P63/mmc K3Bi(0001) on P-3m1 Mg3Nb6O11(0001) | r2SCAN+rVV10 with HSE06 band edges | valence band step from the substrate to the film -0.501 eV | conduction band step from the substrate to the film -1.51 eV
PdSe2(001) (Pbca)/CuInS2(101) (I-42d) junction | r2SCAN+rVV10 with HSE06 band edges | valence band step from the substrate to the film 0.693 eV